Computed values

formula	space group	theory	result	experiment
KLiS	P63/mmc	r²SCAN	density 1.90 g/cc; decomposition energy (negative if stable) 52 meV per atom; E$_{coh}$ 3.17 eV/atom	-
Cu$_2$Nb$_2$O$_7$	P-1, #2	r²SCAN+U	density 4.90 g/cc; decomposition energy (negative if stable) 71 meV per atom	-
PdPb$_2$	I4/mcm, #140	r²SCAN+rVV10	density 12.45 g/cc; decomposition energy (negative if stable) -12 meV per atom; E$_{coh}$ 3.78 eV/atom; electronic DOS g(E$_F$) 0.49 per eV per atom	-
Ru2FeSi	Fm-3m	GGA-PBEsol	density 9.56 g/cc; decomposition energy (negative if stable) 15 meV per atom; electronic DOS g(E$_F$) 0.72 per eV per atom	-
Ca2PbGeN4	Pmn21, orthorhombic	r²SCAN	density 5.44 g/cc; decomposition energy (negative if stable) 250 meV per atom; E$_{coh}$ 4.15 eV/atom	-
manganese thiogallate	I-4, #82	r²SCAN	density 3.50 g/cc; decomposition energy (negative if stable) -17 meV per atom; E$_{coh}$ 3.88 eV/atom	MnGa2S4 (α, C2/c): density 3.6 g/cm³ (X-ray density)
SrMg6MnO8	P4/mmm	r²SCAN+U	density 3.98 g/cc; decomposition energy (negative if stable) 223 meV per atom	-
ZnGaSnSb3	I-42d	r²SCAN	density 5.59 g/cc; decomposition energy (negative if stable) 3 meV per atom; E$_{coh}$ 2.67 eV/atom	-
SrReN$_3$	P2$_1$/c, #14	r²SCAN+rVV10	density 6.62 g/cc; decomposition energy (negative if stable) 46 meV per atom; E$_{coh}$ 5.56 eV/atom	-
Ga2TeS2	I41md	r²SCAN+rVV10	density 4.34 g/cc; decomposition energy (negative if stable) -18 meV per atom; E$_{coh}$ 3.63 eV/atom	-
Y2In2Se5	P-3m1	r²SCAN+rVV10	density 5.49 g/cc; decomposition energy (negative if stable) 128 meV per atom; E$_{coh}$ 4.44 eV/atom; electronic DOS g(E$_F$) 0.24 per eV per atom	-
CaSiP$_2$	I-42d, #122	r²SCAN+rVV10	density 2.53 g/cc; decomposition energy (negative if stable) 29 meV per atom; E$_{coh}$ 4.34 eV/atom	-